First-principles data

## ZnGaAsS (R3m, no. 160)
r2SCAN results
remark: signs depend on the cell's orientation
nonlinear optical coefficient d33: -40.9 pm/V
nonlinear optical coefficient d22: 27.0 pm/V
nonlinear optical coefficient d31: 14.3 pm/V

## Cd4OS3 (Pmn21)
r2SCAN results
remark: signs depend on the cell's orientation
nonlinear optical coefficient d33: 0.99 pm/V
nonlinear optical coefficient d32: 0.10 pm/V
nonlinear optical coefficient d31: -0.04 pm/V

## BaCu₂GeSeS₃ (P1, no. 1)
r2SCAN results
remark: signs depend on the cell's orientation
nonlinear optical coefficient d31: 5.81 pm/V
nonlinear optical coefficient d33: 2.18 pm/V
nonlinear optical coefficient d14: -1.98 pm/V
nonlinear optical coefficient d22: 0.94 pm/V

## Lu2(CN2)3 (R32)
r2SCAN results
remark: signs depend on the cell's orientation
nonlinear optical coefficient d11: 3.67 pm/V

## Li₂SeO₄·H₂O (P2₁, no. 4)
r2SCAN results
remark: signs depend on the cell's orientation
nonlinear optical coefficient d22: -0.52 pm/V
nonlinear optical coefficient d23: 0.36 pm/V
nonlinear optical coefficient d16: 0.24 pm/V
nonlinear optical coefficient d14: -0.11 pm/V

## LiAsSe₂ (Cc, no. 9)
r2SCAN results
remark: signs depend on the cell's orientation
nonlinear optical coefficient d33: 270 pm/V
nonlinear optical coefficient d13: -136 pm/V
nonlinear optical coefficient d31: 102 pm/V
nonlinear optical coefficient d32: -31.3 pm/V
nonlinear optical coefficient d11: 13.6 pm/V
nonlinear optical coefficient d12: -6.52 pm/V

## Li(H2SeO3)(HSeO3) (Pc)
r2SCAN results
remark: signs depend on the cell's orientation
nonlinear optical coefficient d33: -1.55 pm/V
nonlinear optical coefficient d11: 0.60 pm/V
nonlinear optical coefficient d31: 0.35 pm/V
nonlinear optical coefficient d13: 0.33 pm/V
nonlinear optical coefficient d32: 0.23 pm/V
nonlinear optical coefficient d12: -0.15 pm/V

## RbBrO3 (R3m)
r2SCAN results
remark: signs depend on the cell's orientation
nonlinear optical coefficient d33: 1.98 pm/V
nonlinear optical coefficient d31: 1.52 pm/V
nonlinear optical coefficient d22: -0.68 pm/V

## silicon monotelluride (Cmc2₁, no. 36)
r2SCAN results
remark: signs depend on the cell's orientation
nonlinear optical coefficient d33: -555 pm/V
nonlinear optical coefficient d32: -93.4 pm/V
nonlinear optical coefficient d31: -50.6 pm/V

## TlClO3 (R3m)
r2SCAN results
remark: signs depend on the cell's orientation
nonlinear optical coefficient d33: 3.16 pm/V
nonlinear optical coefficient d22: 1.82 pm/V
nonlinear optical coefficient d31: -1.75 pm/V

## K₂Pb₂O₃ (I2₁3, no. 199)
r2SCAN results
remark: signs depend on the cell's orientation
nonlinear optical coefficient d14: -0.92 pm/V

## ZnBe₂S₃ (Fdd2, no. 43)
r2SCAN results
remark: signs depend on the cell's orientation
nonlinear optical coefficient d32: 4.73 pm/V
nonlinear optical coefficient d31: -4.72 pm/V
nonlinear optical coefficient d33: 0.02 pm/V